First-principles data

mBJ run on RbPbSbCl6 (No. 149) finished: average electron effective mass = 1.47 m_e
mBEEF run on KIrS2 (No. 164) finished: average electron effective mass = 0.48 m_e
TM run on Sc4YAlN6 (Amm2) (remark: doubtful: the gap is so narrow that the bands may be inverted) finished: average electron effective mass = 0.21 m_e
r2SCAN+rVV10 run on mercury(II) tungstate (No. 88) finished: average electron effective mass = 0.57 m_e
DFT-PBEsol run on Cs2PbZn2Se3S (No. 8) finished: average electron effective mass = 0.46 m_e
DFT-r2SCAN run on Al3InGa2As2P4 (No. 5) finished: average electron effective mass = 0.37 m_e
DFT-r2SCAN run on Ag2HgSiS2Te2 (No. 42) (remark: doubtful) finished: average electron effective mass = 0.21 m_e
DFT-HSE06 run on BaAsO3 (No. 225) finished: average electron effective mass = 0.26 m_e
DFT-r2SCAN run on SrAg2Se2 (No. 166) finished: average electron effective mass = 0.09 m_e
TASK run on AsN2F5 (No. 71) finished: average electron effective mass = 1.63 m_e
DFT-r2SCAN run on AgRhS2 (No. 156) finished: average electron effective mass = 0.31 m_e
HSE12 run on Mg2ZnS2Se (No. 36) finished: average electron effective mass = 0.23 m_e